Formula; Space group; Case; Method; Remark; Result
löllingite (FeAs2); -; (1 0 0) slab, film thickness 5.2 Å; r²SCAN; -; "⟨d_NN⟩ 2.348 Å; slab thickness between the outermost nuclei 3.068 Å; shortest interatomic contact 2.348 Å"
MoReS2Se2; Cm; sheet, 1 layer; PBE+D3(BJ); -; "⟨d_NN⟩ 2.431 Å; thickness d from the bottommost to the topmost atom 3.451 Å; unit-cell edge length a 3.149 Å; unit-cell edge length b 5.578 Å"
orthorhombic Cd2HgF6; Immm, orthorhombic; (1 0 0) slab, film thickness 7.7 Å; PBEsol; -; "⟨d_NN⟩ 2.295 Å; slab thickness between the outermost nuclei 5.899 Å; shortest interatomic contact 2.242 Å"
rhombohedral Al5P3N2; R3m, rhombohedral; (11-20) slab, film thickness 7.2 Å; PBE; -; "⟨d_NN⟩ 2.093 Å; slab thickness between the outermost nuclei 6.484 Å; shortest interatomic contact 1.817 Å"
rhombohedral Li6TeO6; R-3, rhombohedral; (10-11) slab, film thickness 5.0 Å; PBE; -; "⟨d_NN⟩ 1.895 Å; slab thickness between the outermost nuclei 3.410 Å; shortest interatomic contact 1.861 Å"
ZnGa2S4; I-42m; (101) surface, 4.7 Å film; r²SCAN; -; "⟨d_NN⟩ 2.183 Å; slab thickness between the outermost nuclei 3.749 Å"
cubic MgLiBi; F-43m, cubic; (1 1 0) slab, film thickness 9.3 Å; PBE; doubtful: the cells may differ in a second way, such as a distortion that only some of them made, so their differences needn't come from the stated change; "⟨d_NN⟩ 2.852 Å; slab thickness between the outermost nuclei 8.016 Å; shortest interatomic contact 2.817 Å"
orthorhombic PtPdZn2; Cmcm, orthorhombic; (0 0 1) slab, film thickness 6.1 Å; PBEsol; -; "⟨d_NN⟩ 2.601 Å; slab thickness between the outermost nuclei 4.156 Å; shortest interatomic contact 2.572 Å"
rhombohedral ScGaN2; R-3m, rhombohedral; (10-10) slab, film thickness 4.5 Å; PBEsol; -; "⟨d_NN⟩ 1.930 Å; slab thickness between the outermost nuclei 4.410 Å; shortest interatomic contact 1.753 Å"
rhombohedral Zn5S4Se; R3m, rhombohedral; (11-20) slab, film thickness 5.7 Å; PBEsol; -; "⟨d_NN⟩ 2.278 Å; slab thickness between the outermost nuclei 4.374 Å; shortest interatomic contact 2.236 Å"
monoclinic In2SeS; Pm, monoclinic; free-standing 2D crystal, N = 2 layers; r²SCAN+D3(BJ); -; "⟨d_NN⟩ 2.554 Å; thickness d from the bottommost to the topmost atom 13.79 Å; mean interlayer distance 8.372 Å"
trigonal InGaSSe; P-3m1, trigonal; free-standing 2D crystal, N = 3 layers; PBE+D3(BJ); -; "⟨d_NN⟩ 2.513 Å; thickness d from the bottommost to the topmost atom 21.18 Å; mean interlayer distance 8.068 Å"
cubic MgSc2Al; Fm-3m, cubic; (1 1 0) slab, film thickness 4.9 Å; PBEsol; -; "⟨d_NN⟩ 2.927 Å; slab thickness between the outermost nuclei 3.513 Å; shortest interatomic contact 2.860 Å"
hexagonal ScCu2N2Cl; P-6m2, hexagonal; (11-20) slab, film thickness 4.8 Å; r²SCAN; -; "⟨d_NN⟩ 1.977 Å; slab thickness between the outermost nuclei 4.388 Å; shortest interatomic contact 1.881 Å"
monoclinic CoPtSi2; P21, monoclinic; (0 0 1) slab, film thickness 4.7 Å; PBEsol; -; "⟨d_NN⟩ 2.327 Å; slab thickness between the outermost nuclei 2.835 Å; shortest interatomic contact 2.291 Å"
zinc-blende FeN; -; (1 1 0) slab, film thickness 5.9 Å; PBEsol; doubtful; "⟨d_NN⟩ 1.753 Å; slab thickness between the outermost nuclei 4.524 Å; shortest interatomic contact 1.721 Å"